Calculated properties

Rb2AgAs3Se6 [P21/c], Ag vacancy
functional: DFT-HSE06
remark: further charges may be stable
transition level above valence band (0/-1): 0.51 eV
transition level below conduction band (0/-1): 1.63 eV

Sc4In2O9 [P-3c1], chromium-for-scandium substitution (CrSc)
functional: DFT-HSE06
transition level above valence band (+3/+2): 0.41 eV
transition level below conduction band (+3/+2): 5.01 eV
transition level above valence band (+2/+1): 0.82 eV
transition level below conduction band (+2/+1): 4.61 eV
transition level above valence band (+1/0): 1.47 eV
transition level below conduction band (+1/0): 3.96 eV

aluminum nitride, zirconium–oxygen defect pair (ZrAl–ON)
functional: PBE0
transition level above valence band (+2/+1): 3.99 eV
transition level above valence band (+1/0): 4.82 eV
transition level above valence band (0/-1): 5.08 eV
transition level above valence band (-1/-2): 5.72 eV

Ga4SnS7 [Pc], hydrogen interstitial defect (H_i)
functional: DFT-HSE06
transition level above valence band (+1/-1): 2.09 eV
transition level below conduction band (+1/-1): 1.15 eV